Calculated properties

| Crystal | Case | Functional | Remark | Result |
|---|---|---|---|---|
| gaseous InMe2Cl⁺ | doublet, cation of: chlorodimethylindium | ωB97X-D3(BJ) | - | max. Hirshfeld spin population per Me ligand 0.74; Hirshfeld spin population on the Cl atom 0.05 |
| gaseous SnMe3(SiH3)⁻ | doublet, anion of: trimethyl(silyl)tin | ωB97X-D3(BJ) | the ion is at best metastable | max. Hirshfeld spin population per Me ligand 0.18; Hirshfeld spin population of the silyl group 0.42 |
| gaseous AlMe2(acac)⁺ | doublet, cation of: (acetylacetonato)dimethylaluminium | ωB97X-D3(BJ) | - | max. Hirshfeld spin population per Me ligand 0.72; Hirshfeld spin population on the acetylacetonato ligand 0.04 |
| gaseous AlMe2(dmae)⁺ | doublet, cation of: (2-dimethylaminoethoxo)dimethylaluminium | ωB97X-D3(BJ) | - | max. Hirshfeld spin population per Me ligand 0.73; Hirshfeld spin population on the 2-dimethylaminoethoxo ligand 0.07 |